Formula  Space group  Case  Theory  Remark  DOS within ~0.4 eV of EF [states/eV per atom]
As3Ba2Pd4Zn  P-4m2  Zn_As^0 (5-fold site), 30 atoms per supercell  r2SCAN meta-GGA  -  0.427
Ga6Ni5  C2/m  -  HSE12  -  0.269
Pt2SiY  Pnma  Ge_Si, 1/8 substitution  MS0  -  0.360
Al4Ba2GeSi3  C222  Sb_Si (5-fold site), 1/9 substitution  HSE06 hybrid DFT  -  0.294
Sr2Au4CuSi3  P-4m2  Ag substituting for Au (site 2 of 3), 1 in 12  DFT (PBEsol)  doubtful: it relaxed to a cell whose proportions differ from the given one's by over 8%  0.351
Mo3S4Te4V  Pm  As_Te (site 3 of 4), 1/8 substitution  r²SCAN+D3(BJ)  -  0.509
ZrRu3C  Pm-3m  Ti substituting for Zr, 1 in 8  r2SCAN meta-GGA  -  0.312
Ge4Pd3RhY2  P-4m2  V_Pd^0 (4-fold site), 40 atoms per supercell  r2SCAN meta-GGA  -  0.478